Computed values

DFT-HSE06 run on ZnCdTe2 in Pmn21 (remark: doubtful: it includes the strain energy of another functional's geometry) finished: enthalpy of mixing ΔH_mix from the P42/mnm end members ZnTe and CdTe = 18.56 meV per atom